Sc<sub>6</sub>As<sub>3</sub>P<sub>2</sub>Te [No. 12]
functional: r2SCAN
band centre from the Fermi level (filled shells, P 3p): -3.07 eV
electrons per atom (filled shells, Te 5s): 1.7
band centre from the Fermi level (filled shells, Te 5s): -12.55 eV
electrons per atom (filled shells, Te 5p): 4.6
band centre from the Fermi level (filled shells, Te 5p): -4.13 eV

Ba<sub>6</sub>Sn<sub>2</sub>NF [No. 225]
functional: r²SCAN+rVV10
remark: metallic, and in good metals electrons carry most of the heat
bulk over shear modulus: 1.42
longitudinal sound speed: 3.61 km/s
transverse sound speed: 2.17 km/s
mean sound speed: 2.40 km/s
Debye temperature: 223 K
minimum lattice thermal conductivity: 0.43 W/(m K)

VW<sub>6</sub>Mo [No. 123]
functional: r2SCAN
permittivity at 633 nm (ε1): -0.33
permittivity at 633 nm (ε2): 24

HfTiCAs [No. 186]
functional: r2SCAN
mean Bader charge (Hf): 1.83 e
mean Bader charge (Ti): 1.61 e
mean Bader charge (C): -2.11 e
mean Bader charge (As): -1.34 e

Na<sub>2</sub>Sr<sub>2</sub>MoO<sub>6</sub> [No. 12]
functional: r2SCAN
formation energy: -2.41 eV per atom

Ac(SeO<sub>4</sub>)Cl [No. 12]
functional: r2SCAN
mean Bader basin volume (Ac): 22.2 Å³
mean Bader basin volume (Se): 8.3 Å³
mean Bader basin volume (Cl): 33.2 Å³
mean Bader basin volume (O): 17.2 Å³

LaRh<sub>3</sub>Sb [No. 63]
functional: r2SCAN
field gradient Vzz (La): -9.59 ×10²¹ V/m²
field gradient's asymmetry (La): 0.07
quadrupole coupling size (La): 47.7 MHz
highest NQR line (La): 10.2 MHz
field gradient Vzz (Sb): 19.0 ×10²¹ V/m²
field gradient's asymmetry (Sb): 0.23

Cs<sub>2</sub>Sn<sub>2</sub>O<sub>3</sub> [No. 62]
functional: r²SCAN+rVV10
nearest neighbours (Sn–O): 2.05 Å
nearest neighbours (Cs–O): 3.02 Å

V<sub>3</sub>Mn<sub>2</sub> [No. 123]
functional: r2SCAN
mean interband ε2 from 800 to 2500 nm: 39

YRh<sub>6</sub>Ge<sub>3</sub>Si [No. 187]
functional: r2SCAN
plasma frequency: 3.19 eV
rms Fermi velocity: 4.09 ×10⁵ m/s
resistivity times mean free path: 21.5 ×10⁻¹⁶ Ω m²
lowest plasma frequency: 3.09 eV
highest plasma frequency: 3.37 eV
resistivity times mean free path along best axis: 20.3 ×10⁻¹⁶ Ω m²

NbAgAu<sub>2</sub> [No. 123]
functional: r2SCAN
mean Bader charge (Nb): 1.10 e
mean Bader charge (Ag): 0.13 e
mean Bader charge (Au): -0.61 e

rubidium lanthanum sulfide RbLaS₂ [No. 166]
functional: r²SCAN+rVV10
mean Bader charge (Rb): 0.80 e
mean Bader charge (La): 1.93 e
mean Bader charge (S): -1.36 e

Tl<sub>3</sub>In<sub>2</sub>Br<sub>6</sub> [No. 12]
functional: r²SCAN+rVV10
calculated band gap with spin-orbit coupling: 0.00 eV

YCu<sub>8</sub>Ag<sub>3</sub> [No. 160]
functional: r2SCAN
resistivity times mean free path along worst axis: 18.7 ×10⁻¹⁶ Ω m²

CsLiNpBr6 [P-31c]
functional: r²SCAN+U
field gradient's asymmetry (Br): 0.59
quadrupole coupling size (Br): 80.2 MHz
highest NQR line (Br): 42.4 MHz

KZnGaF<sub>6</sub> [No. 74]
functional: r2SCAN
electron density of states mass: 0.52 m_e
effective density of conduction states at 300 K: 9.4e+18 per cm³
distance to the next conduction band: 3.58 eV
hole mass: 2.4 m_e
hole density of states mass: 2.9 m_e
effective density of valence states at 300 K: 1.2e+20 per cm³